First-principles data

| Formula | System | Theory | Result |
|---|---|---|---|
| gallium(III) arsenide (GaAs) | Mg–As complex (Mg_Ga–As_Ga), in its lowest form at each charge | HSE | ΔE^f (q = 0, hydrostatic, ΔV/V_0 = -1.5%) 94 meV; ΔE^f (q = 0, hydrostatic, ΔV/V_0 = +1.5%) -92 meV; E_f(ε) − E_f(0) for charge state q = 0, biaxial strain ε = -2% in the (001) plane, most favorable orientation 122 meV; E_f(ε) − E_f(0) for charge state q = 0, biaxial strain ε = +2% in the (001) plane, most favorable orientation -162 meV; change in defect formation energy at -1% strain under uniaxial stress along [110] for charge state 0, most favorable orientation 20 meV; change in defect formation energy at +1% strain under uniaxial stress along [110] for charge state 0, most favorable orientation -53 meV |
| gaseous SH(OiPr) | name: hydrido(isopropoxo)sulfur | G0W0@ωB97X-D3(BJ)//ωB97X-D3(BJ) | binding energy of occupied level 7 counted down from the HOMO, degenerate levels counted once 14.2 eV; binding energy of occupied level 8 counted down from the HOMO, degenerate levels counted once 14.7 eV; binding energy of occupied level 9 counted down from the HOMO, degenerate levels counted once 15.4 eV; binding energy of occupied level 10 counted down from the HOMO, degenerate levels counted once 15.9 eV; binding energy of occupied level 11 counted down from the HOMO, degenerate levels counted once 17.3 eV; binding energy of occupied level 12 counted down from the HOMO, degenerate levels counted once 19.6 eV |